Task: estimate the PBEsol on r2SCAN+rVV10 geometries result for a Pca2_1 ZrO₂ (111) slab in vacuum (3 cation layers) (polar axis c, bare) (remark: not checked against measurements).
Answer: energy of the crystal that it was cut from relative to the bulk monoclinic (P21/c) phase 52.3 meV per cation and vacuum level at the polarization's positive face minus that at its negative face -0.71 eV

Task: estimate the HSE06 on r2SCAN+rVV10 geometries result for a t-Hf₀.₅Zr₀.₅O₂ (100) slab in vacuum (P42/nmc, 8 cation layers) (indexed on a 3.6 × 3.6 × 5.2 Å cell, Hf and Zr in alternate planes, with 1 × (O replaced by 2 F) on each face per 37 Å² cell) (remark: not checked against measurements).
Answer: energy of the crystal that it was cut from relative to the bulk monoclinic (P21/c) phase 124.3 meV per cation

Task: estimate the one-shot HSE06 on r2SCAN+rVV10 orbitals and geometries result for a Pca2_1 HfO₂ (111) slab in vacuum (5 cation layers) (polar axis c, with 1 × (O²⁻ added on the positive face and O²⁻ taken off on the negative face) per 45 Å² cell) (remark: not checked against measurements).
Answer: energy of the crystal that it was cut from relative to the bulk monoclinic (P21/c) phase 71.9 meV per cation and change in ionisation energy from the bare film (from the bulk band edge, mean of both faces) -0.96 eV